First-principles data

formula	symmetry	system	observed	method	calculated lowest direct bandgap [eV]
AlBAs2	P-4m2	-1% biaxial strain in the (100) plane	-	r²SCAN	0.689
10H-silicon carbide	P3m1	-	SiC (cubic, F-43m): smallest direct gap 6.0 eV (300 K)	HSE06	4.152
BiCaO$_2$Cl	P2$_1$/m	-	-	SOGGA11-X	6.670
GaAl2P2Sb	Imm2	-	-	PBEsol0	2.062